First-principles data

Formula	Case	Functional	Remark	NQCC C_Q for ¹⁷O [MHz]
low-density a-InGaZnO4 model with ρ = 5.53 g·cm⁻³	O atom (bonded to 2 In and 1 Ga at 1.83 to 2.11 Å), pristine structure from quench run 7	HSE06 on r2SCAN geometries	such values missed their lab check; a learned potential made the glass	4.84